Calculated properties

HSE06 predicts that InAlS2 (C2/c) (on the lattice of InAlSe2) has a computed energy gap of 1.97 eV.